First-principles data

An O atom (bonded to 1 In and 3 Zn; 3.08 Å from the defect) at an O vacancy holding one H (charge +1; as H on metal; the missing O was bonded to 1 Ga and 3 Zn; nearest metals Zn at 1.7 Å, Zn at 1.9 Å, Zn at 2.2 Å, Ga at 2.9 Å and Zn at 2.9 Å) in amorphous InGaZnO_x (In/Ga/Zn molar ratio 1/3/6) was studied in LAK on r2SCAN geometries (remark: such values missed their lab check; a learned potential made the glass), where its NQCC C_Q for ¹⁷O equals 2.06 MHz. Within HSE06-D3(BJ)//r2SCAN+rVV10, the reaction [C4H9S]* + HfCl4 → Cl* + [C4H9S]HfCl3 at a full inhibitor layer of butanethiol (bound by BuSH + OH* → C4H9S* + H2O; 5.7 per nm²), less one molecule per cell, on wurtzite CoO(0001) with 5.7 bridging OH per nm² (a model of cobalt's native oxide) (1.40 nm² cell) (remark: not checked against measurements) is found to have an overall reaction energy, separated reactants to separated products of 1.10 eV. Within r2SCAN+rVV10, (cyclopentadienyl)tris(dimethylamido)hafnium adsorbed on a full inhibitor layer of 1,2,4-triazole (bound by triazole + OH* → C2H2N3* + H2O; 3.4 per nm²) on a-SiO2 with a surface OH coverage of 4.1 per nm² (simulation cell cross-section 1.45 nm²) (remark: one patch of a glass that a learned potential made; the slab has a lower form) is found to have a closest N···H contact, N of the molecule to H of an inhibitor of 2.38 angstrom, a height of the precursor Hf atom above the topmost heavy atom of the undisturbed layer of 1.8 angstrom and a q_Bader of the adsorbed molecule of 0.04 e. the gas-phase silylation SnCl4 + SiH2Cl2 → Sn(SiHCl2)Cl3 + HCl was studied in transition-state theory with Eckart tunneling on PW6B95-D3(BJ)//ωB97X-D3(BJ) (remark: not checked against measurements), where its log10 of the high-pressure-limit rate constant (cm³ molecule⁻¹ s⁻¹) at 100 °C equals -41.9, its log10 of the high-pressure-limit rate constant (cm³ molecule⁻¹ s⁻¹) at 200 °C equals -36.1, its log10 of the high-pressure-limit rate constant (cm³ molecule⁻¹ s⁻¹) at 300 °C equals -32.2 and its log10 of the high-pressure-limit rate constant (cm³ molecule⁻¹ s⁻¹) at 400 °C equals -29.5.